## 2×1-reconstructed (100) face of silicon with one hydrogen atom chemisorbed on every dimer atom, band of the twist of CH2 bonded to C and Si (mixed with the rock of CH3 bonded to C; the higher in wavenumber of 2 such; one mode per cell) at the reacting site after the step Si-H* + Si(nPr)Cl3 → Si-Si(nPr)Cl2* + HCl, cell area 1.2 nm²
PBEsol results
remark: the product may have lower forms
harm. freq.: 1173 cm⁻¹